First-principles data

When a Cl atom (bonded to 3 Ta of the surface) of reacted HCl (split into Cl (on Ta) and H (on Ta)) on adsorbate-free Ta(110) (surface coverage 0.81 nm⁻²) is calculated with PBEsol ΔSCF on r2SCAN+rVV10 geometries (remark: other products may be lower), the EB(Cl 2p3/2) (EF = 0, calibrated to one experimental line) is 199.82 eV.

When the aqueous half-reaction [Co(C5H7O2)(H2O)4]²⁺ + e⁻ ⇌ [Co(C5H7O2)(H2O)4]⁺ (ligand, in any protonation state: acetylacetonate) is calculated with r2SCAN-D4/SMD//B3LYP-D4 with 12 explicit outer waters (remark: the method's mean absolute error on like measurements is 0.30 V; a ligand is largely a radical, so the oxidation state is only formal), the standard reduction potential E° versus the standard hydrogen electrode is 1.23 V.

When an O atom (of a hydroxyl; neighbours Zn at 1.98 Å (which has 5 O), In at 2.24 Å (5 O); H at 0.999 Å; 1.0 Å from the defect) at interstitial H (charge -1; as a hydroxyl; nearest metals Zn at 2.4 Å, Zn at 2.4 Å, Zn at 2.5 Å, In at 2.7 Å and In at 3.0 Å) in indium zinc oxide (amorphous, 1 In per 1 Zn) is calculated with HSE06 ΔSCF on r2SCAN geometries (remark: a learned potential made the glass; it may ionize in a larger cell; metals trap two of the electrons, and in HSE06 such forms are almost never as stable as charge +1; without the cell's charged background, about 0.2 eV higher per unit of positive charge), the XPS chemical shift ΔEb of the O 1s level relative to its mean in the defect-free film is 0.04 eV.

We ran r2SCAN ΔSCF on r2SCAN+rVV10 geometries on a C atom (bonded to 2 H, N and C; C-N 1.46 Å, C-C 1.52 Å) of intact adsorbed SiH3(NEt2) on pristine RuAl(110) (surface coverage 1.00 nm⁻²) (remark: not checked against measurements; at best metastable, as a reacted form is lower) and found that its core-level C 1s binding-energy shift (relative to C bonded to 2 H, N and C in gaseous SiH3(NEt2), after adding the adsorbate-free surface's work function) is -1.03 eV, its initial-state part of the C 1s shift (relative to C bonded to 2 H, N and C in gaseous SiH3(NEt2), after adding the adsorbate-free surface's work function) is 0.95 eV and its final-state (screening) part of the C 1s shift (relative to C bonded to 2 H, N and C in gaseous SiH3(NEt2), after adding the adsorbate-free surface's work function) is -1.98 eV.

When the gas-phase dissociative ionization e⁻ + Zr(NMe2)(OH)2 → Zr(NMe2)(OH) + OH⁺ + 2 e⁻ is calculated with B2GP-PLYP-D3(BJ)//ωB97X-D3(BJ) (remark: not checked against measurements; a ground state's spin is unsure), the thermodynamic threshold (T = 0 K) is 18.72 eV.

We ran vdW-DF2 on Hf(NMe2)4 adsorbed on TiN(111), with a full layer of O in the places of the next N, and H on one O in three (coverage 0.62 × 10¹⁴ cm⁻², molecular state) (remark: not checked against measurements; an idealized termination; at best metastable, as a reacted form is lower in r2SCAN+rVV10) and found that its E_ads (negative for stable adsorption) is -1.01 eV.

When an O atom (bonded to 1 Si at 1.61 Å, 1 Zr at 2.07 Å and 1 Hf at 2.46 Å; 0.5 Å from the defect's centre; 0.1 Å into the orthorhombic Hf0.5Zr0.5O2 from the interface) at an O vacancy (charge +2; 0.3 Å into the orthorhombic Hf0.5Zr0.5O2 from the interface) in a stack of interface model of orthorhombic Hf0.5Zr0.5O2(100) on a-SiO2 is calculated with hybrid DFT (HSE06) (remark: one small model of the interface; the alloy is an ordered stand-in; includes a wider rearrangement of the stack; atoms move off their sites; the defect has rebonded away from its first site), the net charge on O from ground-state IAO population analysis is -0.87 e.

When gaseous AgCp (name: (cyclopentadienyl)silver) is calculated with binary-encounter-Bethe (BEB) theory on Hartree-Fock orbitals with an ωB97M-V threshold (remark: not checked against measurements; Hartree-Fock's electronic state may differ from DFT's), the electron-impact total ionization cross section (TICS) at 50 eV is 16.3 Å², the electron-impact total ionization cross section (TICS) at 70 eV is 17.1 Å², the electron-impact total ionization cross section (TICS) at 100 eV is 16.6 Å², the electron-impact total ionization cross section (TICS) at 200 eV is 13.3 Å², the electron-impact total ionization cross section (TICS) at 500 eV is 7.95 Å² and the electron-impact total ionization cross section (TICS) at 1000 eV is 4.86 Å².

When the three-layer twin on (111) in silver (space group Fm-3m, no. 225) (both interfaces combined) is calculated with RPBE on r2SCAN geometries (remark: not checked against measurements), the fault energy per unit area is 13.5 mJ/m².

We ran ωB97M-V with measured sublimation enthalpies and rev-vdW-DF2's formation energy of the solid on the reaction Ni(CO)4(g) + SiH3N(CH3)2(g) → NiSi(s) + CH3NCH2(g) + 4 CO(g) + 2 H2(g) (remark: this method missed its lab check) and found that its 298 K reaction enthalpy is 1.00 eV.

We ran r2SCAN+rVV10 on the Ir(111)/w-GaN(0001)/Ir(111) capacitor in short circuit (8 cation layers thick, fcc Ir strained to match the film, abrupt interfaces, single domain) (remark: the same calculation in HSE06 missed its lab check; in GaN, electron barriers came out too high and hole barriers too low) and found that its electron barrier height for polarization directed away from the interface is 1.09 eV, its electron barrier height for polarization directed toward the interface is 1.64 eV, its Schottky barrier for holes ΦBp (P away from the contact) is 1.23 eV and its hole barrier Φh at the interface with positive bound polarization charge is 0.67 eV.

When the dissociation of adsorbed IrO2 into adsorbed IrO and O on Ir(211) is calculated with r2SCAN+rVV10//rev-vdW-DF2 (remark: this method puts whole depositions too far uphill), the reaction energy E_rxn, non-interacting separate adsorbates is -0.86 eV.

When an O atom (bonded to 2 In and 2 Zn; 3.13 Å from the defect) at an O vacancy (charge +2; the missing O was bonded to 3 In and 1 Zn; nearest metals In at 2.4 Å, In at 2.4 Å, In at 2.5 Å, Zn at 2.5 Å and Zn at 3.2 Å) in amorphous 4:1:1 indium-gallium-zinc oxide is calculated with LAK on r2SCAN geometries (remark: such values missed their lab check; a learned potential made the glass), the ¹⁷O quadrupolar coupling constant C_Q is 2.48 MHz.

When oxygen vacancy near the a-ZrO2/a-Al2O3 interface (distance to interface 2 = 5.2 Å, in a-Al2O3, Al coordination number 3) is calculated with hybrid DFT (HSE06) (remark: one site in one model; a metastable level; this method missed its lab check; includes rebonding), the vertical defect level above the valence band edge of amorphous ZrO2, charge state +1 to 0 is 4.95 eV, the ionic relaxation energy in charge state 0 after a vertical transition from charge state +1 is 1.44 eV, the vertical defect level above the valence band edge of amorphous ZrO2, charge state 0 to +1 is 1.90 eV, the ionic relaxation energy in charge state +1 after a vertical transition from charge state 0 is 1.61 eV and the ΔQ (+1/0) is 7.0 amu^½ Å.

When AlN in the flat-layer P6_3/mmc-type hexagonal structure (planarity imposed), 16.7% of cation sites occupied by Lu (on a wurtzite-phase (0001) template at +1% epitaxial strain, single quasirandom Al40Lu8N48 supercell) is calculated with r2SCAN+rVV10 (remark: not checked against measurements), the lattice parameter a is 3.239 Å and the lattice parameter c is 4.507 Å.

We ran ωB97M-V/SMD//B3LYP-D4 on the aqueous cleavage of the Si-O bond of Si(CH=CH2)(OH)2-OSiH3 (a cluster model of a low-k film or a silane's monolayer) by HF with H3O⁺ (1 M pre-complexed etchant, +3 explicit H2O, associative route) (remark: this method missed its lab check) and found that its E_elec(PC) rel. to isolated reactants is -64.8 kJ mol⁻¹.